DFT (r2SCAN) gives sodium hydrazinidoborane (NaBN2H6) in P21/c a frequency of the most intense IR-active phonon of 2320 cm^-1, an integrated IR intensity (strongest peak) of 527 km/mol, a total IR intensity of 3169 km/mol and a frequency of the highest polar LO mode of 3490 cm^-1.

r2SCAN+rVV10 and r2SCAN gives Ba1 Se4 Y2 in Cmcm a frequency of the most intense IR-active phonon of 152 cm^-1, an integrated IR intensity (strongest peak) of 638 km/mol, a total IR intensity of 2231 km/mol and a frequency of the highest polar LO mode of 255 cm^-1.

DFT (r2SCAN) predicts that Cd1 Ga1 N1 O1 in Pca21 has a frequency of the most intense IR-active phonon of 472 cm^-1, an integrated IR intensity (strongest peak) of 721 km/mol, a total IR intensity of 2914 km/mol and a frequency of the highest polar LO mode of 704 cm^-1.

DFT (r2SCAN) predicts that K1 Li6 O6 Ta1 in R-3m has a frequency of the most intense IR-active phonon of 501 cm^-1, an integrated IR intensity (strongest peak) of 3986 km/mol, a total IR intensity of 8859 km/mol and a frequency of the highest polar LO mode of 744 cm^-1.

DFT (r2SCAN) gives Ge1 Mg2 N4 Sn1 in Pmn21 a frequency of the most intense IR-active phonon of 578 cm^-1, an integrated IR intensity (strongest peak) of 1246 km/mol, a total IR intensity of 7053 km/mol and a frequency of the highest polar LO mode of 773 cm^-1.

r2SCAN and HSE06 predicts that O13 Sr5 V3 in P63/m has a frequency of the most intense IR-active phonon of 799 cm^-1, an integrated IR intensity (strongest peak) of 5520 km/mol, a total IR intensity of 12550 km/mol and a frequency of the highest polar LO mode of 916 cm^-1.

DFT (r2SCAN) predicts that AlVO4 in P63mc has a frequency of the most intense IR-active phonon of 916 cm^-1, an integrated IR intensity (strongest peak) of 3781 km/mol, a total IR intensity of 6842 km/mol and a frequency of the highest polar LO mode of 1083 cm^-1.

DFT (r2SCAN) gives AuRhSe2 in R-3m a frequency of the most intense IR-active phonon of 66 cm^-1, an integrated IR intensity (strongest peak) of 16.2 km/mol, a total IR intensity of 39.2 km/mol and a frequency of the highest polar LO mode of 286 cm^-1.

r2SCAN+rVV10 and r2SCAN predicts that Ba3 O1 Sb2 in Pbam has a frequency of the most intense IR-active phonon of 256 cm^-1, an integrated IR intensity (strongest peak) of 678 km/mol, a total IR intensity of 2409 km/mol and a frequency of the highest polar LO mode of 296 cm^-1.

DFT (r2SCAN) gives K2InCl5·H2O in Pnma a frequency of the most intense IR-active phonon of 3468 cm^-1, an integrated IR intensity (strongest peak) of 2718 km/mol, a total IR intensity of 5704 km/mol and a frequency of the highest polar LO mode of 3498 cm^-1.

r2SCAN+rVV10 and r2SCAN predicts that Ge4 Se1 Sn1 Te4 in R3m has a frequency of the most intense IR-active phonon of 93 cm^-1, an integrated IR intensity (strongest peak) of 6263 km/mol, a total IR intensity of 7479 km/mol and a frequency of the highest polar LO mode of 184 cm^-1.

DFT (r2SCAN) gives B5 F3 O7 Pb1 in Cmc21 a frequency of the most intense IR-active phonon of 997 cm^-1, an integrated IR intensity (strongest peak) of 2239 km/mol, a total IR intensity of 14030 km/mol and a frequency of the highest polar LO mode of 1479 cm^-1.

r2SCAN+rVV10 and r2SCAN predicts that Cd2 Se1 Te1 in R3m has a frequency of the most intense IR-active phonon of 149 cm^-1, an integrated IR intensity (strongest peak) of 281 km/mol, a total IR intensity of 574 km/mol and a frequency of the highest polar LO mode of 196 cm^-1. Experiment gives CdSe0.5Te0.5 (alloy, wurtzite, P63mc) a zone-centre LO phonon of 157 cm⁻¹ (single crystal, 300 K, CdTe-like mode, average of A1 and E1, far-infrared reflectivity).

DFT (r2SCAN) predicts that Cu2 Mg1 S2 Se2 Si1 in Fmm2 has a frequency of the most intense IR-active phonon of 462 cm^-1, an integrated IR intensity (strongest peak) of 631 km/mol, a total IR intensity of 2280 km/mol and a frequency of the highest polar LO mode of 494 cm^-1.

DFT (r2SCAN) predicts that Cu4 La4 O4 S3 Se1 in P4mm has a frequency of the most intense IR-active phonon of 311 cm^-1, an integrated IR intensity (strongest peak) of 5090 km/mol, a total IR intensity of 10972 km/mol and a frequency of the highest polar LO mode of 555 cm^-1.

r2SCAN+U and HSE06 predicts that CaZnVF6 in P-31c has a frequency of the most intense IR-active phonon of 374 cm^-1, an integrated IR intensity (strongest peak) of 701 km/mol, a total IR intensity of 2117 km/mol and a frequency of the highest polar LO mode of 520 cm^-1.

r2SCAN+U and HSE06 gives Ruddlesden-Popper K3Ni2F7 a frequency of the most intense IR-active phonon of 448 cm^-1, an integrated IR intensity (strongest peak) of 734 km/mol, a total IR intensity of 2235 km/mol and a frequency of the highest polar LO mode of 516 cm^-1.

r2SCAN+rVV10 and r2SCAN gives Ba2 Mg1 S3 in Pnma a frequency of the most intense IR-active phonon of 307 cm^-1, an integrated IR intensity (strongest peak) of 360 km/mol, a total IR intensity of 2223 km/mol and a frequency of the highest polar LO mode of 379 cm^-1.

DFT (r2SCAN) predicts that Bi2MgO4 in C2/m has a frequency of the most intense IR-active phonon of 211 cm^-1, an integrated IR intensity (strongest peak) of 1586 km/mol, a total IR intensity of 5690 km/mol and a frequency of the highest polar LO mode of 616 cm^-1.

r2SCAN+rVV10 and r2SCAN predicts that KPb2Br5 in I4/mcm has a frequency of the most intense IR-active phonon of 41 cm^-1, an integrated IR intensity (strongest peak) of 409 km/mol, a total IR intensity of 1039 km/mol and a frequency of the highest polar LO mode of 155 cm^-1.

r2SCAN and HSE06 gives Ir1 O5 Sr1 Zn1 in C2/c a frequency of the most intense IR-active phonon of 601 cm^-1, an integrated IR intensity (strongest peak) of 2797 km/mol, a total IR intensity of 11176 km/mol and a frequency of the highest polar LO mode of 809 cm^-1.

r2SCAN+U+rVV10 and HSE06 gives Br7 Mn2 Rb3 in I4/mmm a frequency of the most intense IR-active phonon of 176 cm^-1, an integrated IR intensity (strongest peak) of 566 km/mol, a total IR intensity of 1386 km/mol and a frequency of the highest polar LO mode of 214 cm^-1.

r2SCAN+U and HSE06 predicts that Co1 Ge1 In2 O6 in R3 has a frequency of the most intense IR-active phonon of 453 cm^-1, an integrated IR intensity (strongest peak) of 2750 km/mol, a total IR intensity of 7001 km/mol and a frequency of the highest polar LO mode of 672 cm^-1.

r2SCAN+U and HSE06 predicts that Cu1 Fe1 La2 O6 in R-3 has a frequency of the most intense IR-active phonon of 335 cm^-1, an integrated IR intensity (strongest peak) of 4197 km/mol, a total IR intensity of 10670 km/mol and a frequency of the highest polar LO mode of 637 cm^-1.